DFT results

* restructured amorphous InGaZnO<sub>4</sub> surface bearing OH groups following uptake of 5.2 HF per nm², removal of one surface atom as H2O(g), surface area of 1.16 nm² per cell: rev-vdW-DF2//r²SCAN+rVV10 (remark: not checked against measurements; a rebuilt layer, which a real surface needn't reach; an upper bound; one patch of a glass that a learned potential made) removal energy at the easiest site found, with any ligands taken from the surface 0.96 eV
* S-covered Cu(111) at a coverage of 13.7 S atoms/nm², starting from the clean surface, removal of one surface atom as Cu(g), surface area of 0.66 nm² per cell: rev-vdW-DF2//r²SCAN+rVV10 (remark: not checked against measurements; a rebuilt layer, which a real surface needn't reach; an upper bound) removal energy at the easiest site found, with any ligands taken from the surface 3.75 eV
* Si(111) with top-site H termination (one H per top Si atom) and 7.8 Br per nm² substituted for H, removal of one surface atom as SiBr(g), surface area of 1.15 nm² per cell: r²SCAN+rVV10 (remark: not checked against measurements; an upper bound) removal energy at the easiest site found, with any ligands taken from the surface 6.23 eV
* initially bare bixbyite In2O3(111), after adsorbing 6.8 H per nm², removal of one surface atom as H2O(g), 1.78 nm² cell: HSE06//r²SCAN+rVV10 (remark: not checked against measurements; a rebuilt layer, which a real surface needn't reach; an upper bound; electrons probably enter the slab's conduction band, so it's sensitive to the cell and method; its electronic state is in doubt) removal energy at the easiest site found, with any ligands taken from the surface 0.96 eV